DFT results

Hf1 O4 Zr1 in Pc, gallium–titanium complex (Ga_Hf–Ti_Hf), polar orthorhombic phase, Hf and Zr in alternate (001) planes, charge 0, spin 1/2, about C1 symmetry, nucleus: O with 2 Hf at 2.06 to 2.13 Å and 1 Zr at 2.17 Å, 4.77 Å from the atom with the most spin by HSE06 (remark: a lower, rearranged state exists) → ¹⁷O isotropic hyperfine coupling constant -5.54 MHz, axial component of the ¹⁷O hyperfine tensor, (A∥ − A_iso)/2 -5.00 MHz, ¹⁷O C_Q 1.16 MHz, asymmetry parameter η 0.56, Voronoi spin population of the atom 0.028 electrons, integrated s spin density inside the atomic PAW sphere 0.001 electrons
alpha-Al2O3 in R-3c, Cl on O's site next to Zr on Al's site, charge 0, spin 1, about C1 symmetry, nucleus: O with 3 Al at 1.82 to 1.95 Å and 1 Zr at 2.31 Å, 2.31 Å from the atom with the most spin by r2SCAN on HSE06 geometries (remark: the ground state is unsure; in a test radical the isotropic part was over 25% off the all-electron value) → ¹⁷O isotropic hyperfine coupling constant -10.9 MHz, axial component of the ¹⁷O hyperfine tensor, (A∥ − A_iso)/2 -1.52 MHz